Simulation summary

When calcite-type iron(III) borate (space group R-3c) (+2% [0001] uniaxial strain) is calculated with SevenNet-0 (machine-learned potential), the energy relative to the unstrained cell is 1.705 meV/atom and the uniaxial stress, positive in tension is 2.951 GPa.
When NaBiS2 (space group I41/amd) (+1% uniaxial strain along [110]) is calculated with MACE-MPA-0 (machine-learned potential), the energy relative to the unstrained cell is 0.512 meV/atom and the uniaxial stress, positive in tension is 0.683 GPa.
We ran SevenNet-0 (machine-learned potential) on B2O6PtSr (space group R-3) (-3.6% equibiaxial strain in (0001), other strain components zero) and found that its energy relative to the unstrained cell is 29.91 meV/atom and its mean in-plane stress, positive in tension is -11.91 GPa.
We ran PET-OMat-S (machine-learned potential) on CoFe4In2 (space group R-3m) (-1.5% [0001] uniaxial strain) and found that its energy relative to the unstrained cell is 1.899 meV/atom and its uniaxial stress, positive in tension is -2.993 GPa.
When Al3Hf2Ru (space group P6_3/mmc) (+2.4% [11-20] uniaxial strain) is calculated with PET-OMat-S (machine-learned potential), the energy relative to the unstrained cell is 5.514 meV/atom and the uniaxial stress, positive in tension is 4.241 GPa.
We ran PET-OMAD-S (machine-learned potential) on rhombohedral elemental bismuth (space group R-3m) (biaxial ε∥ = +1%, (10-10) plane) and found that its energy relative to the unstrained cell is 1.022 meV/atom and its mean in-plane stress, positive in tension is 0.474 GPa.
When Co2FeNiS6 (space group R3) (+1.5% [0001] uniaxial strain) is calculated with SevenNet-l3i5 (machine-learned potential), the energy relative to the unstrained cell is 0.365 meV/atom and the uniaxial stress, positive in tension is 0.583 GPa.
We ran r2SCAN meta-GGA on orthorhombic potassium metaaluminate (biaxial ε∥ = -1.6%, (001) plane) and found that its energy relative to the unstrained cell is 2.446 meV/atom and its mean in-plane stress, positive in tension is -1.758 GPa.